Computed values

PBE predicts that AgAl3 [P4/mmm] (remark: without LO-TO splitting) has a top zone-centre optical mode of 285 cm⁻¹.